First-principles data

[vdW-DF3-opt2] Pt₅Au₄ (space group I4/mmm), (1 1 0) face, 12.0 Å film: work function = 5.81 eV
[LDA] MgTiZn2 (space group Fm-3m), (110) surface, 4.5 Å film: work function = 4.00 eV
[BEEF-vdW] Ti2Co (space group I4/mmm), (001) surface, 9.5 Å film (remark: doubtful): work function = 4.02 eV
[MS1] WCrB₂ (space group I4₁md), (1 1 0) face, 6.4 Å film: work function = 4.75 eV
[HSE] V₈Mo₃ (space group C2/m), (0 0 1) face, 11.3 Å film: work function = 4.01 eV
[r²SCAN+D3(BJ)-ATM] Sc₃Zn₄Al₂ (space group C2/m), (1 1 0) face, 7.7 Å film: work function = 4.13 eV
[HSE] Zr₂Ru₃PdSi₃ (space group Amm2), (0 1 0) face, 5.4 Å film: work function = 3.80 eV
[HISS] Nb2WMoC4 (space group P3m1), (11-20) surface, 4.4 Å film: work function = 4.14 eV
[GGA-PBEsol] MoPt6Ni5, (001) film, about 11 Å thick ({110} on the underlying tetragonal axes), with Fe for the outermost Ni: work function = 5.13 eV
[rev-vdW-DF2] Zr2MoGe2 (space group P4/mbm), (100) surface, 10.2 Å film: work function = 4.14 eV
[GGA-PBEsol] LaAg₃In₂ (space group P6₃/mmc), (101̄0) face, 8.3 Å film: work function = 4.16 eV
[HSE] HfTiNbPd (space group P4mm), (1 1 0) face, 11.5 Å film: work function = 4.13 eV